Calculations on a (100) slab of tetragonal LaAgSb2 in P4/nmm, tetragonal (slab thickness = 4.4 Å) with r2SCAN (remark: doubtful) yield a work function of 4.40 eV.

With PBE, we obtain for a (111) slab of cubic VPt3 in Pm-3m, cubic (slab thickness = 13.6 Å) a work function of 5.23 eV.

With PBEsol, we obtain for a (001) slab of tetragonal Ti2NbN3 in I4/mmm, tetragonal (slab thickness = 19.2 Å) a work function of 3.26 eV.

Calculations on a (100) slab of orthorhombic CoNi2Si6 in Immm, orthorhombic (slab thickness = 3.8 Å) with PBE yield a work function of 4.63 eV.

Calculations on the (111) surface of Cu3Ni in Pm-3m (4.1 Å film) with PBEsol yield a work function of 5.01 eV.

Calculations on a (11-20) slab of hexagonal FeCo2 in P-6m2, hexagonal (slab thickness = 6.1 Å) with PBEsol yield a work function of 4.44 eV.

With PBEsol, we obtain for the (100) surface of AlSnN2Br in I-4m2 (7.4 Å film) a work function of 5.31 eV.

Calculations on a (11-20) slab of millerite (NiS) in R3m, rhombohedral (slab thickness = 9.4 Å) with r2SCAN yield a work function of 5.39 eV.